{"formula": "O₄VW", "sg": "Cmmm, no. 65", "xc": "DFT-LDA", "density of states within about 0.2 eV of the Fermi level [states/eV per atom]": 0.559, "shear modulus (Hill average) [GPa]": 137.9, "Young's modulus (Hill average) [GPa]": 358.5}
{"formula": "PdPtSi", "sg": "I4̄m2, no. 119", "xc": "GGA-PBE", "remark": "doubtful", "density of states within about 0.2 eV of the Fermi level [states/eV per atom]": 0.441, "mean Fermi velocity [10⁵ m/s]": 6.727}